Ga2AlIn3P6 (Cm) was studied in hybrid DFT (HSE06) (remark: doubtful: it includes the strain energy of another functional's geometry), where its InGaP2–InAlP2 mixing energy (Cm endmembers as reference) equals 0.154 meV per atom.